DFT results

formula, symmetry, system, method, remark, result
titanium(III) nitride, "Fm-3m, cubic", "atomic chlorine adsorbed on the (100) surface, (501) vicinal without reconstruction, 10.5 Å wide terraces separated by steps running along [010], Cl–Cl spacing 8.4 Å parallel to the steps", DFT (PBEsol), the same calculation in r2SCAN+rVV10 missed its lab check, "binding energy to the step (from its best terrace site to its best step site, positive if it gathers at steps) 0.91 eV; change in the step energy per length (on moving the Cl from the terrace to the step) -109 meV/Å; log10 of the ratio of its best step site's occupancy to its best terrace site's (dilute Boltzmann estimate at 25 °C) 15.5; log10 of the ratio of its best step site's occupancy to its best terrace site's (dilute Boltzmann estimate at 200 °C) 9.7; log10 of the ratio of its best step site's occupancy to its best terrace site's (dilute Boltzmann estimate at 400 °C) 6.8"
elemental rhodium, "Fm-3m, cubic", "atomic chlorine adsorbed on the (111) surface, unreconstructed vicinal (332) surface, close-packed B-type steps (triangular microfacet), terrace width 12.3 Å, one Cl atom per 8.0 Å of step length", RPBE on rescaled PBEsol geometries, the same calculation in r2SCAN+rVV10 missed its lab check, "binding energy to the step (from its best terrace site to its best step site, positive if it gathers at steps) 0.31 eV; change in the step energy per length (on moving the Cl from the terrace to the step) -38 meV/Å; log10 of the ratio of its best step site's occupancy to its best terrace site's (dilute Boltzmann estimate at 25 °C) 5.2; log10 of the ratio of its best step site's occupancy to its best terrace site's (dilute Boltzmann estimate at 200 °C) 3.3; log10 of the ratio of its best step site's occupancy to its best terrace site's (dilute Boltzmann estimate at 400 °C) 2.3"
copper, "Fm-3m, cubic", "atomic bromine adsorbed on the (111) surface, close-packed A step (square microfacet), unreconstructed vicinal (557) surface, terrace width 12.4 Å, one Br per 7.6 Å of step length", r²SCAN+rVV10 on rescaled PBEsol geometries, this method missed its lab check, "binding energy to the step (from its best terrace site to its best step site, positive if it gathers at steps) 0.26 eV; change in the step energy per length (on moving the Br from the terrace to the step) -34 meV/Å; log10 of the ratio of its best step site's occupancy to its best terrace site's (dilute Boltzmann estimate at 25 °C) 4.4; log10 of the ratio of its best step site's occupancy to its best terrace site's (dilute Boltzmann estimate at 200 °C) 2.8; log10 of the ratio of its best step site's occupancy to its best terrace site's (dilute Boltzmann estimate at 400 °C) 2.0"